Simulation summary

| Formula | System | Theory | Remark | Lower bound of the base-10 logarithm of the relative uptake rate on bare SiGe versus SiO2 at 600 °C | log10 uptake rate ratio (bare SiGe over SiO2, 600 °C, upper bound) |
|---|---|---|---|---|---|
| bare Si0.5Ge0.5(100), with buckled dimers (p(2×2)) versus amorphous SiO2 with 4.1 OH per nm² | initial uptake of Si3H8 with no inhibitor, precursor at 10 Pa | transition-state theory on HSE06-D3(BJ)//r²SCAN+rVV10 (no better than guessing on published processes) | r2SCAN+rVV10 missed its lab check on sticking probabilities; first steps on ideal surfaces, not a film's selectivity; one patch of a glass that a learned potential made; the limits are for a further step that takes 1 s or no time; the slab has a lower form; this approach missed its lab check on selectivity | 7.6 | 8.8 |